{"compound": "La₂Rh₃Ni", "space_group": "R3̄m", "method": "r²SCAN", "elastic constant C33 [GPa]": 214.8, "elastic constant C44 [GPa]": 30.83, "Poisson's ratio νH in the Hill approximation": 0.369, "longitudinal wave speed cL in a polycrystal [km s⁻¹]": 4.373, "vt (polycrystal) [km s⁻¹]": 1.994, "Debye temperature derived from elastic moduli [K]": 255.2}
{"compound": "Hf2CSe", "space_group": "R3m", "method": "GGA-PBEsol", "elastic constant C33 [GPa]": 335.5, "elastic constant C44 [GPa]": 145.4, "Drude plasma energy ħω_p averaged over directions [eV]": 2.248, "intraband plasma frequency ωp (E ∥ ab) [eV]": 2.367, "bare c-axis plasma frequency ωp,c [eV]": 1.989, "direction-averaged resistivity scaling figure of merit (ρ0λ) [10⁻¹⁶ Ω m²]": 48.16}
{"compound": "ordered Ge₀.₅Si₀.₅S₂", "space_group": "I4̄", "method": "GGA-PBEsol", "elastic constant C33 [GPa]": 44.15, "elastic constant C44 [GPa]": 28.75, "Poisson's ratio νH in the Hill approximation": 0.218, "longitudinal wave speed cL in a polycrystal [km s⁻¹]": 4.057, "vt (polycrystal) [km s⁻¹]": 2.436, "Debye temperature derived from elastic moduli [K]": 284.1}
{"compound": "Ga₂Al₂PSb₃", "space_group": "R3m", "method": "GGA-PBEsol", "elastic constant C33 [GPa]": 115.8, "elastic constant C44 [GPa]": 28.24, "Poisson's ratio νH in the Hill approximation": 0.271, "Vickers hardness HV from an empirical formula [GPa]": 4.645, "longitudinal wave speed cL in a polycrystal [km s⁻¹]": 4.624, "vt (polycrystal) [km s⁻¹]": 2.591}
{"compound": "Sc₂Te", "space_group": "P6₃/mmc", "method": "GGA-PBEsol", "elastic constant C33 [GPa]": 137.5, "elastic constant C44 [GPa]": 40.01, "Drude plasma energy ħω_p averaged over directions [eV]": 2.409, "intraband plasma frequency ωp (E ∥ ab) [eV]": 2.196, "bare c-axis plasma frequency ωp,c [eV]": 2.787, "direction-averaged resistivity scaling figure of merit (ρ0λ) [10⁻¹⁶ Ω m²]": 13.74}
{"compound": "NaCd₂GaO₄", "space_group": "I4̄2m", "method": "PBEsol+U", "elastic constant C33 [GPa]": 75.96, "elastic constant C44 [GPa]": 42.69, "Poisson's ratio νH in the Hill approximation": 0.382, "longitudinal wave speed cL in a polycrystal [km s⁻¹]": 4.500, "vt (polycrystal) [km s⁻¹]": 1.964, "Debye temperature derived from elastic moduli [K]": 270.8}
{"compound": "NaMgAu₂In₂", "space_group": "P3̄m1", "method": "HSE", "elastic constant C33 [GPa]": 54.55, "elastic constant C44 [GPa]": 16.45, "Poisson's ratio νH in the Hill approximation": 0.330, "longitudinal wave speed cL in a polycrystal [km s⁻¹]": 3.040, "vt (polycrystal) [km s⁻¹]": 1.532, "Debye temperature derived from elastic moduli [K]": 185.4}
{"compound": "ordered Cs₁.₅K₀.₅S", "space_group": "P4̄m2", "method": "GGA-PBEsol", "elastic constant C33 [GPa]": 28.91, "elastic constant C44 [GPa]": 4.01, "highest phonon frequency at q = 0 for the cell used in the calculation [cm-1]": 176.8, "Poisson's ratio νH in the Hill approximation": 0.340, "longitudinal wave speed cL in a polycrystal [km s⁻¹]": 2.667, "vt (polycrystal) [km s⁻¹]": 1.312}